Simulation summary

Within PBEsol, a phosphorus-on-antimony substitution in Zr4Bi2Sb (No. 122) (on 1 of 4 sublattice sites) is found to have a density of states within about 0.4 eV of the Fermi level of 0.732 states/eV per atom. Within r2SCAN+rVV10, Ti2CSi (P63/mmc) is found to have a density of states within about 0.4 eV of the Fermi level of 0.363 states/eV per atom. Ge substituting for Sb (4-fold site) in BaPdAgSb2 (Cmme) (1 in 12) was studied in HSE06, where its density of states within about 0.4 eV of the Fermi level equals 0.317 states/eV per atom. A neutral scandium vacancy defect in C14 Laves phase ScTc2 (36-atom simulation cell) was studied in HSE06, where its density of states within about 0.4 eV of the Fermi level equals 0.645 states/eV per atom. An antimony-on-silicon substitution (next to 6 Si) in GeSi7 (No. 166) (on 1 of 28 sublattice sites) was studied in SCAN, where its density of states within about 0.4 eV of the Fermi level equals 0.435 states/eV per atom. Neutral selenium on the sulfur site (next to 1 Ta and 2 W) in TaW3S4Se4 (No. 44) (24-atom simulation cell) was studied in r2SCAN+D3(BJ), where its density of states within about 0.4 eV of the Fermi level equals 0.255 states/eV per atom. Within HSE06, MgNi3B (Pm-3m) (remark: doubtful: the average over energy may be far from the value at the Fermi level itself, and can even change the other way) is found to have a density of states within about 0.4 eV of the Fermi level of 0.453 states/eV per atom. A cadmium-on-magnesium substitution (site 7 of 7) in Mg14ZrAl (No. 38) (with 7.14% cadmium) was studied in r2SCAN, where its density of states within about 0.4 eV of the Fermi level equals 0.432 states/eV per atom. Within rev-vdW-DF2, Cd substituting for Hf (10-fold site) in Hf3Te2 (I4/mmm) (1 in 15) is found to have a density of states within about 0.4 eV of the Fermi level of 0.559 states/eV per atom. An iridium-on-cobalt substitution in fluorite-type cobalt disilicide (on 1 of 8 sublattice sites) was studied in HSE06, where its density of states within about 0.4 eV of the Fermi level equals 0.263 states/eV per atom. A lutetium substitutional (14-fold site) in delta-chromium metal (with 3.12% lutetium) was studied in HISS, where its density of states within about 0.4 eV of the Fermi level equals 0.453 states/eV per atom. Within HSE06, a neutral Ru vacancy (site 1 of 2) in Nb5Ru3 (P4/mmm) (32-atom cell) is found to have a density of states within about 0.4 eV of the Fermi level of 0.832 states/eV per atom. A platinum-on-cobalt substitution (12-fold site) in YCo9Si2 (No. 141) (on 1 of 18 sublattice sites) was studied in r2SCAN, where its density of states within about 0.4 eV of the Fermi level equals 0.933 states/eV per atom, its spin polarisation near the Fermi level equals -55.49 %, its net spin moment of the cell equals 21.29 μB and its largest spin moment on one atom equals 1.409 μB. Within r2SCAN, CoCu2Al4 (No. 166) is found to have a density of states within about 0.4 eV of the Fermi level of 0.391 states/eV per atom, a spin polarisation near the Fermi level of -25.22 % and a largest spin moment on one atom of 1.103 μB. SnMoS3Se (C2/m) was studied in HISS, where its density of states within about 0.4 eV of the Fermi level equals 0.258 states/eV per atom. Within PBEsol, a neutral carbon vacancy defect (site 1 of 6) in GeSi3C3Sn (No. 1) (32-atom simulation cell) is found to have a density of states within about 0.4 eV of the Fermi level of 0.179 states/eV per atom. An antimony-on-palladium substitution in cubic palladium diselenide (on 1 of 8 sublattice sites) was studied in r2SCAN+SOC, where its density of states within about 0.4 eV of the Fermi level equals 0.535 states/eV per atom. Neutral copper on the silicon site in Ba3Cu3Si2 (No. 166) (32-atom simulation cell) was studied in r2SCAN+SOC, where its density of states within about 0.4 eV of the Fermi level equals 0.451 states/eV per atom. Within PBEsol, an iridium-on-platinum substitution in SrMg2Pt (No. 160) (on 1 of 8 sublattice sites) is found to have a density of states within about 0.4 eV of the Fermi level of 0.559 states/eV per atom. Within r2SCAN+rVV10, a neutral scandium vacancy defect (next to 12 Fe, 1 Sc and 3 Ti) in Sc3TiFe8 (No. 160) (36-atom simulation cell) (remark: doubtful) is found to have a density of states within about 0.4 eV of the Fermi level of 0.711 states/eV per atom, a spin polarisation near the Fermi level of -42.09 %, a net spin moment of the cell of 42.44 μB and a largest spin moment on one atom of 2.555 μB. Within LDA, TiTaSe4 (No. 12) is found to have a density of states within about 0.4 eV of the Fermi level of 0.421 states/eV per atom. MoSn2 (No. 140) was studied in rSCAN, where its density of states within about 0.4 eV of the Fermi level equals 0.447 states/eV per atom. TiIrPt2 (No. 123) was studied in PBEsol, where its density of states within about 0.4 eV of the Fermi level equals 0.503 states/eV per atom. Neutral gold on the calcium site in CaMg2Au2 (No. 123) (30-atom simulation cell) was studied in rMS-RPBEl (remark: doubtful: the cell's symmetry or starting geometry may have kept it from a lower structure), where its density of states within about 0.4 eV of the Fermi level equals 0.410 states/eV per atom.